{"compound": "beta-MoSi2", "space_group": "P6222", "system": "P at an interstitial site (P_i)", "method": "DD-RSH-CAM", "remark": "an unsure finite-size correction; a lower state may be missing; a charge may not be stable; this method missed its lab check", "charge-state transition level (+/−) referenced to the VBM [eV]": 0.04, "charge-state transition level (+/−) under the CBM [eV]": 0.32}
{"compound": "alpha-Al2O3", "system": "C–vacancy complex (CO–VO), net spin moment: 0 μB for charge 0, 1 μB for charge -1", "method": "HSE06", "charge-state transition level (0/−) referenced to the VBM [eV]": 4.98, "charge-state transition level (0/−) under the CBM [eV]": 3.14}
{"compound": "Al7BN8", "space_group": "Cm", "system": "Ca on the Al site (CaAl), atomically ordered alloy, substitution at the 4b Wyckoff site, 4 neighbouring N atoms, average site–N distance 1.90 Å", "method": "HSE06", "remark": "a charge may not be stable; the host's gap may be too narrow; not checked against measurements", "charge-state transition level (3+/2+) referenced to the VBM [eV]": 0.16, "charge-state transition level (3+/2+) under the CBM [eV]": 4.89}
{"compound": "arsenic ad-atom on a single freestanding sheet of 2H-phase WSe2", "method": "HSE06", "remark": "the same atoms are lower as another defect; a charge is only barely stable; such values missed their lab check", "charge-state transition level (+/0) referenced to the VBM [eV]": 0.14, "charge-state transition level (+/0) under the CBM [eV]": 1.94, "(+1/0) transition level referenced to vacuum [eV]": -5.33, "charge-state transition level (0/−) referenced to the VBM [eV]": 2.06, "charge-state transition level (0/−) under the CBM [eV]": 0.02, "(0/-1) transition level referenced to vacuum [eV]": -3.42}
{"compound": "zinc-blende ZnS", "space_group": "F-43m", "system": "Al–vacancy complex (AlZn–VS), most stable configuration of each charge state", "method": "HSE06", "remark": "the pair may not be bound; not checked against measurements", "charge-state transition level (3+/+) referenced to the VBM [eV]": 1.14, "pressure coefficient of ε(+3/+1) − EV [meV/GPa]": -113, "pressure coefficient of EC − ε(+3/+1) [meV/GPa]": 176}
{"compound": "C on Se's site beside a vacancy of Se across the layer in free-standing monolayer 2H-MoSe2", "method": "r²SCAN+rVV10", "remark": "such values missed their lab check", "charge-state transition level (+/0) referenced to the VBM [eV]": -0.22, "charge-state transition level (+/0) under the CBM [eV]": 1.79, "(+1/0) transition level referenced to vacuum [eV]": -5.80, "charge-state transition level (0/−) referenced to the VBM [eV]": 1.33, "charge-state transition level (0/−) under the CBM [eV]": 0.24, "(0/-1) transition level referenced to vacuum [eV]": -4.25}
{"compound": "beta-Si3N4", "space_group": "P63/m", "system": "interstitial Ta, net spin 0 μB at charge -1 and 1 μB at charge -2, in a metastable form at charge -1", "method": "r2SCAN", "remark": "one charge is never the lowest (negative U); a lower electronic state was found; the same atoms are lower as another defect; this method missed its lab check", "charge-state transition level (−/2−) referenced to the VBM [eV]": 3.27, "charge-state transition level (−/2−) under the CBM [eV]": 1.72}
{"compound": "diamond cubic Si", "system": "Bi–Se complex (BiSi–SeSi), net spin moment: 0 μB for charge +1, 1 μB for charge 0", "method": "HISS", "remark": "it has rearranged away from the named sites; this method missed its lab check", "charge-state transition level (+/0) referenced to the VBM [eV]": 1.29, "charge-state transition level (+/0) under the CBM [eV]": 0.13}